isolated Rh adatom at the A-type step (square microfacet) of Hf(0001) by DFT (PBEsol) => first-neighbor distance to Hf at the foot of the step 2.56 Å, magnitude of the Hirshfeld spin moment at the step's foot 0.00 μB